Simulation summary

At the r2SCAN+D3(BJ)-ATM level, TiPt2S3Se3 (space group Cm) (-2.25% biaxial strain in the (001) plane) shows a calculated lowest direct band-gap energy E<sub>dir</sub> of 0.586 eV.
At the evGW0@r2SCAN level, CdPb<sub>2</sub>S<sub>3</sub> (space group Immm) (biaxial ε<sub>∥</sub> = +1.6%, (001) plane) shows a calculated lowest direct band-gap energy E<sub>dir</sub> of 1.800 eV.
According to LDA, Mo<sub>6</sub>B<sub>2</sub>Ge (space group P312) has a D(E) averaged from about 0.4 eV below to about 0.4 eV above E<sub>F</sub> of 0.588 states/eV per atom and a mixing enthalpy with respect to P-31m Mo<sub>2</sub>Ge and P-31m Mo<sub>2</sub>B of 181.6 meV atom⁻¹.
According to r²SCAN, La<sub>2</sub>AuAl<sub>7</sub> (space group P4mm) (remark: doubtful: the average over energy may be far from the value at the Fermi level itself, and can even change the other way) has a D(E) averaged from about 0.2 eV below to about 0.2 eV above E<sub>F</sub> of 0.359 states/eV per atom.
According to GGA-PBEsol, CsRbGeBr<sub>2</sub>Cl<sub>2</sub> (space group I4mm) (remark: doubtful) has an average ε<sub>∞</sub> of 5.209 and a long-wavelength refractive index n<sub>∞</sub> averaged over polarisation directions of 2.282.
At the HSE level, HfTa (space group Fd-3m) shows a calculated band gap of 0.00 eV.
At the LDA level, VReS3Se (space group P3m1) shows a D(E) averaged from about 0.2 eV below to about 0.2 eV above E<sub>F</sub> of 0.842 states/eV per atom.
According to HSE, Na<sub>2</sub>LiFe<sub>3</sub>O<sub>6</sub> (space group C2/m) has a calculated band gap of 2.72 eV.
According to SCAN+rVV10, K4SiGeP4 (space group I222) has a formation energy from the elements of -0.54 eV atom⁻¹.
In experiments on CdF2 (fluorite, Fm-3m), the static permittivity is 8.49 (298 K). At the r2SCAN+D4 level, CdF2 (space group P42/mnm) shows a static ε<sub>r</sub> of 7.3.
At the SOGGA level, WV<sub>2</sub>TaC<sub>4</sub> (space group Pmm2) shows a D(E) averaged from about 0.2 eV below to about 0.2 eV above E<sub>F</sub> of 0.459 states/eV per atom.
At the r²SCAN level, AgCd2GaSe2S2 (space group Fmm2) shows a volume of 25.1 A^3/atom.